First-principles data

formula, system, method, remark, bulk energy change from the unstrained monoclinic (P21/c) phase to the parent crystal at the slab's strain [meV per cation]
Pca2_1 HfO2 (100) slab in vacuum (6 cation layers), "clean slab at +1.5% equibiaxial strain, polar axis along [001]", one-shot HSE06 on r2SCAN+rVV10 orbitals and geometries, not checked against measurements, 90.9